Calculated properties

DFT (r2SCAN) run on FeNi8 (space group I4/mmm, no. 139) finished: net magnetization = 0.96 Bohr magnetons per atom
r2SCAN+rVV10 run on BiIn2Te4 (space group I4/m, no. 87) finished: net magnetization = 0.00 Bohr magnetons per atom
DFT-PBEsol run on NdZr15O32 (space group P1, no. 1) (remark: 4f moments left out) finished: net magnetization = 0.00 Bohr magnetons per atom
r2SCAN+rVV10 run on Sc2TiN3 (space group I4/mmm, no. 139) finished: net magnetization = 0.00 Bohr magnetons per atom
PBE0 run on TlCdHfF7 (space group Cmcm) finished: net magnetization = 0.00 Bohr magnetons per atom
DFT (r2SCAN) run on Tb2OsAl4Si2 (space group I4/mmm, no. 139) (remark: 4f moments left out) finished: net magnetization = 0.00 Bohr magnetons per atom
hybrid DFT (HSE06) run on Ca8Mn8TiSi7O32 (space group Cm, no. 8) finished: net magnetization = 0.00 Bohr magnetons per atom
r2SCAN+U+rVV10 run on Cu7TiV8O32 (space group P1, no. 1) (remark: the magnetic order is undecided) finished: net magnetization = 0.02 Bohr magnetons per atom
r2SCAN+rVV10 run on Ba3MgTl (space group Pmc21, no. 26) finished: net magnetization = 0.07 Bohr magnetons per atom
r2SCANh run on Mg7Zn24SnO32 (space group P1, no. 1) finished: net magnetization = 0.00 Bohr magnetons per atom
DFT (r2SCAN) run on Nd2Mn3CuGe4 (space group P-4m2, no. 115) (remark: 4f moments left out) finished: net magnetization = 0.00 Bohr magnetons per atom
DFT (r2SCAN) run on LaPtSbO6 (space group P312, no. 149) finished: net magnetization = 0.00 Bohr magnetons per atom
r2SCAN+D3 run on HoTe3 (space group Cmcm, no. 63) (remark: 4f moments left out) finished: net magnetization = 0.00 Bohr magnetons per atom
DFT (r2SCAN) run on LiCdGe (space group P21/c, no. 14) finished: net magnetization = 0.00 Bohr magnetons per atom
DFT (r2SCAN) run on Rb4OI2 (space group I4/mmm) finished: net magnetization = 0.00 Bohr magnetons per atom
HSEsol run on Cs8Sm7YGe8Se32 (space group P1) (remark: 4f moments left out) finished: net magnetization = 0.00 Bohr magnetons per atom
DFT (r2SCAN) run on NaRu2Ga2C (space group P4/mmm, no. 123) finished: net magnetization = 0.00 Bohr magnetons per atom
DFT (r2SCAN) run on Mo2AlGe3 (space group P1, no. 1) finished: net magnetization = 0.00 Bohr magnetons per atom
DFT (LDA) run on SrAu2Ge2 (space group I4/mmm, no. 139) finished: net magnetization = 0.00 Bohr magnetons per atom
optB86b-vdW run on U3NbC4 (space group Pm-3m) finished: net magnetization = 0.00 Bohr magnetons per atom
DFT (r2SCAN) run on Ti4MoTe4 (space group I4/m, no. 87) finished: net magnetization = 0.00 Bohr magnetons per atom
hybrid DFT (HSE06) run on Ti3Sb4O12 (space group Ccc2, no. 37) finished: net magnetization = 0.00 Bohr magnetons per atom
r2SCAN+rVV10 run on AuHf6Mo11O48 (space group P1, no. 1) (remark: the magnetic order is undecided) finished: net magnetization = 0.02 Bohr magnetons per atom
DFT (r2SCAN) run on La2Ni3Ge (space group R-3m, no. 166) finished: net magnetization = 0.00 Bohr magnetons per atom
r2SCAN+rVV10 run on Hf2CN (space group R-3m, no. 166) finished: net magnetization = 0.00 Bohr magnetons per atom
r2SCAN+rVV10 run on BaSrPrNbO6 (space group P21, no. 4) (remark: 4f moments left out) finished: net magnetization = 0.00 Bohr magnetons per atom
DFT (r2SCAN) run on ScCoAl (space group Amm2, no. 38) (remark: the magnetic order is undecided) finished: net magnetization = 0.00 Bohr magnetons per atom
DFT (r2SCAN) run on CaNi4Zn (space group P-6m2) finished: net magnetization = 0.19 Bohr magnetons per atom
DFT (r2SCAN) run on Zr5BN4 (space group C2/m) finished: net magnetization = 0.00 Bohr magnetons per atom
DFT-PBEsol run on KCaFe4P4 (space group P4/mmm, no. 123) finished: net magnetization = 0.00 Bohr magnetons per atom
DFT (r2SCAN) run on Pd2Te (space group Pnma) finished: net magnetization = 0.00 Bohr magnetons per atom
DFT (r2SCAN) run on Ho3CoSi2 (space group Pnma) (remark: 4f moments left out) finished: net magnetization = 0.02 Bohr magnetons per atom